1. single Rh adatom at a B-type step on Rh(111) with Al in every other edge site: PBEsol (remark: the same calculation in r2SCAN+rVV10 missed its lab check on barriers; the adatom is metastable, as it's lower once it enters or rearranges the surface; the added element's arrangement is assumed) hopping barrier on the upper terrace 0.188 eV, hopping barrier along the step's foot 0.644 eV, barrier for descending the step by a hop, from its upper edge 0.886 eV, Ehrlich-Schwoebel barrier by a hop (descent saddle less terrace saddle) 0.366 eV, barrier for descending the step by exchange, from its upper edge 0.133 eV, Ehrlich-Schwoebel barrier by exchange (descent saddle less terrace saddle) -0.386 eV
2. single Cu adatom at a B-type step on Cu(111) with Ta in every other edge site: RPBE (remark: the same calculation in r2SCAN+rVV10 missed its lab check on barriers; the adatom is metastable, as it's lower once it enters or rearranges the surface; the added element's arrangement is assumed) hopping barrier on the upper terrace 0.036 eV, hopping barrier along the step's foot 0.548 eV, barrier for descending the step by a hop, from its upper edge 0.114 eV, Ehrlich-Schwoebel barrier by a hop (descent saddle less terrace saddle) -0.230 eV, barrier for descending the step by exchange, from its upper edge 0.082 eV, Ehrlich-Schwoebel barrier by exchange (descent saddle less terrace saddle) -0.262 eV
3. Pt monomer at a close-packed step on Mo(110): r²SCAN+rVV10 (remark: this method missed its lab check on barriers; the slab's magnetism may be an artefact) hopping barrier on the upper terrace 0.623 eV, hopping barrier along the step's foot 0.483 eV, barrier for descending the step by a hop, from its upper edge 0.730 eV, Ehrlich-Schwoebel barrier by a hop (descent saddle less terrace saddle) 0.274 eV, barrier for descending the step by exchange, from its upper edge 0.880 eV, Ehrlich-Schwoebel barrier by exchange (descent saddle less terrace saddle) 0.424 eV
4. single Ir atom adsorbed at the B step edge (triangular microfacet) of Ru(0001): r²SCAN+rVV10 (remark: this method missed its lab check on barriers; the program warned about an electronic state; the slab's magnetism may be an artefact) hopping barrier on the upper terrace 0.604 eV, barrier for descending the step by a hop, from its upper edge 0.471 eV, Ehrlich-Schwoebel barrier by a hop (descent saddle less terrace saddle) 0.070 eV, barrier for descending the step by exchange, from its upper edge 0.461 eV, Ehrlich-Schwoebel barrier by exchange (descent saddle less terrace saddle) 0.061 eV
5. isolated W adatom at the A-type step (square microfacet) of Pt(111): RPBE (remark: the same calculation in r2SCAN+rVV10 missed its lab check on barriers; the adatom is metastable, as it's lower once it enters or rearranges the surface) hopping barrier on the upper terrace 0.176 eV, hopping barrier along the step's foot 1.027 eV, barrier for descending the step by a hop, from its upper edge 1.286 eV, Ehrlich-Schwoebel barrier by a hop (descent saddle less terrace saddle) 0.957 eV, barrier for descending the step by exchange, from its upper edge 0.052 eV, Ehrlich-Schwoebel barrier by exchange (descent saddle less terrace saddle) -0.277 eV
6. single Ru atom adsorbed at the B step edge (triangular microfacet) of Ir(111): PBEsol (remark: the same calculation in r2SCAN+rVV10 missed its lab check on barriers; functionals disagree on its spin) hopping barrier on the upper terrace 0.370 eV, hopping barrier along the step's foot 0.767 eV, barrier for descending the step by a hop, from its upper edge 0.342 eV, Ehrlich-Schwoebel barrier by a hop (descent saddle less terrace saddle) 0.043 eV, barrier for descending the step by exchange, from its upper edge 0.401 eV, Ehrlich-Schwoebel barrier by exchange (descent saddle less terrace saddle) 0.102 eV
7. a single Mo adatom at a close-packed step of W(110): PBEsol (remark: the same calculation in r2SCAN+rVV10 missed its lab check on barriers) hopping barrier on the upper terrace 0.862 eV, hopping barrier along the step's foot 0.775 eV, barrier for descending the step by a hop, from its upper edge 1.983 eV, Ehrlich-Schwoebel barrier by a hop (descent saddle less terrace saddle) 1.570 eV, barrier for descending the step by exchange, from its upper edge 1.255 eV, Ehrlich-Schwoebel barrier by exchange (descent saddle less terrace saddle) 0.843 eV